Computed values

Compound	Symmetry	Functional	Result
O6SiW2	Cm	r²SCAN	magnetic moment 0.00 Bohr magnetons per atom
Rb3OI	Pm-3m	r²SCAN	shear modulus μ 12 GPa; elastic modulus (E) 30 GPa